DFT results

## B2Pt3Rh in Pm, no. 6
DFT (r2SCAN) results
V/N: 12.8 A^3/atom

## CoF9K3Zn2 in P-3m1, no. 164
r2SCAN+U results
V/N: 13.3 A^3/atom